Computed values

compound & symmetry & case & theory & remark & result \\
\hline
TiTaAl6 & P4/mmm & -1% biaxial strain in the (001) plane & EAM (force field) & - & energy difference ΔE with respect to the unstrained lattice 0.609 meV/atom; mean in-plane stress σ∥ (positive = tensile) -0.592 GPa \\
cubic AlCoMnTa & F-43m & uniaxial strain ∥ [110]: -0.75% & DFT (r2SCAN) & doubtful: it includes the strain energy of another functional's geometry & energy difference ΔE with respect to the unstrained lattice -0.807 meV/atom \\
antifluorite sodium selenide & - & uniaxial strain ∥ [001]: -1% & DFT (PBEsol) & - & energy difference ΔE with respect to the unstrained lattice 0.339 meV/atom; uniaxial stress (tension positive) -0.388 GPa \\
Cs2CdSe2O6 & R-3m & +1.5% biaxial strain in the (10-10) plane, other dimensions held & DFT (LDA) & - & energy difference ΔE with respect to the unstrained lattice 2.321 meV/atom; mean in-plane stress σ∥ (positive = tensile) 1.634 GPa \\
rhombohedral As3GaIn3Sb & R3m & +1% equibiaxial strain in (0001), other strain components zero & DFT (LDA) & - & energy difference ΔE with respect to the unstrained lattice 2.402 meV/atom; mean in-plane stress σ∥ (positive = tensile) 1.358 GPa \\
CdMn2ZnTe4 & R3m & +1.6% uniaxial strain along [11-20], other dimensions held & SevenNet-l3i5 (machine-learned potential) & - & energy difference ΔE with respect to the unstrained lattice 1.374 meV/atom; uniaxial stress (tension positive) 0.844 GPa \\
hexagonal N8Si3Zr3 & P-6 & ε_biax = -1.6% in the (0001) plane & DFT (PBE) & - & energy difference ΔE with respect to the unstrained lattice 6.412 meV/atom; mean in-plane stress σ∥ (positive = tensile) -4.076 GPa \\
Ga3AlP3As & Amm2 & -2.4% uniaxial strain along [100] & GFN1-xTB (tight binding) & - & energy difference ΔE with respect to the unstrained lattice 4.075 meV/atom; uniaxial stress (tension positive) -2.484 GPa \\
trigonal tellurium & - & +1.6% uniaxial deformation along [11-20], cell otherwise fixed & PBE+D3(BJ) & - & energy difference ΔE with respect to the unstrained lattice 1.270 meV/atom; uniaxial stress (tension positive) 0.801 GPa \\
Sb2SnTe4 & - & 2D form, in-plane strain: +1%, biaxial & MACE-MPA-0 (machine-learned potential) & - & energy difference ΔE with respect to the unstrained lattice 1.161 meV/atom; average in-plane stress σ2D (+ tensile, − compressive) 0.774 N/m \\
orthorhombic GeO8Pb2Si & Cmm2 & ε_biax = +1% in the (010) plane & DFT (PBEsol) & - & energy difference ΔE with respect to the unstrained lattice 3.306 meV/atom; mean in-plane stress σ∥ (positive = tensile) 4.638 GPa \\
monoclinic Mg2O3Zn & C2/m & ε_biax = -1% in the (001) plane & PET-MAD-S 1.6+D3(BJ) (machine-learned potential) & - & energy difference ΔE with respect to the unstrained lattice 2.158 meV/atom; mean in-plane stress σ∥ (positive = tensile) -3.757 GPa \\
trigonal CoNiRu & P3m1 & ε_biax = +2% in the (0001) plane & PET-OMat-S (machine-learned potential) & - & energy difference ΔE with respect to the unstrained lattice 13.60 meV/atom; mean in-plane stress σ∥ (positive = tensile) 8.670 GPa \\
rhombohedral BBe2F2KO3 & R-3c & uniaxial strain ∥ [0001]: +2.4% & PET-OMat-S (machine-learned potential) & - & energy difference ΔE with respect to the unstrained lattice 0.625 meV/atom; uniaxial stress (tension positive) 0.685 GPa \\
Nb4C3Hf & P63/mmc & +1.5% biaxial strain in the (0001) plane & PET-OMAD-S (machine-learned potential) & - & energy difference ΔE with respect to the unstrained lattice 6.433 meV/atom; mean in-plane stress σ∥ (positive = tensile) 5.063 GPa \\
rhombohedral C5Ti3VW & R3m & under +1.5% shear between [0001] and [1-100] & GFN1-xTB (tight binding) & - & energy difference ΔE with respect to the unstrained lattice 1.069 meV/atom; tangential stress 2.431 GPa \\
alpha-cristobalite germania & - & ε_biax = -1.2% in the (001) plane & DFT (PBEsol) & - & energy difference ΔE with respect to the unstrained lattice 0.887 meV/atom; mean in-plane stress σ∥ (positive = tensile) -0.470 GPa \\
cubic Ag3Cl4Li & P-43m & ε_biax = -3% in the (001) plane & GFN1-xTB (tight binding) & - & energy difference ΔE with respect to the unstrained lattice 2.273 meV/atom; mean in-plane stress σ∥ (positive = tensile) -0.483 GPa \\
tetragonal AgLiSe & P4/nmm & +2% equibiaxial strain in (001), other strain components zero & MACE-MPA-0 (machine-learned potential) & - & energy difference ΔE with respect to the unstrained lattice 4.378 meV/atom; mean in-plane stress σ∥ (positive = tensile) 1.777 GPa \\
CuAu-ordered InGaSb2 & P-4m2 & -1% uniaxial strain along [110] & SCAN & - & energy difference ΔE with respect to the unstrained lattice 0.425 meV/atom; uniaxial stress (tension positive) -0.487 GPa \\
monoclinic GeO6Si2 & C2 & uniaxial strain ∥ [100]: +0.8% & DFT (PBEsol) & - & energy difference ΔE with respect to the unstrained lattice 0.127 meV/atom; uniaxial stress (tension positive) 0.461 GPa \\
orthorhombic AsPSnZn & Pmm2 & +1% uniaxial deformation along [010], cell otherwise fixed & DFT (PBE) & - & energy difference ΔE with respect to the unstrained lattice 0.801 meV/atom; uniaxial stress (tension positive) 1.115 GPa \\
trigonal BiCs4F12Ta & P-3m1 & uniaxial strain ∥ [1-100]: -3% & DFT (PBE) & - & energy difference ΔE with respect to the unstrained lattice 1.655 meV/atom; uniaxial stress (tension positive) -0.594 GPa \\
tetragonal HfO8TiZr2 & P-42m & ε_biax = -1.5% in the (001) plane & DFT (PBE) & - & energy difference ΔE with respect to the unstrained lattice 6.402 meV/atom; mean in-plane stress σ∥ (positive = tensile) -6.034 GPa \\